Calculated properties

At the r²SCAN+D3(BJ) level, ordered PtS<sub>0.25</sub>SeTe<sub>0.75</sub> (space group Cm) (biaxially strained by +2.4% in the (001) plane) shows a V/N of 23.1 A^3/atom.

At the r2SCAN meta-GGA level, ordered Ta<sub>0.5</sub>Nb<sub>0.5</sub>N (space group C2/m) (under an applied pressure of 3 GPa) shows a V/N of 10.7 A^3/atom.